Calculated properties

HSE06 on r²SCAN geometries run on InGaZnO4 quenched into the amorphous state at 270 K ps⁻¹, Ga atom (bonded to 4 O at 1.80 to 1.92 Å), defect-free, quenched sample 3 (remark: such values missed their lab check; a learned potential made the glass) finished: ⁷¹Ga QCC (C_Q) = 20.4 MHz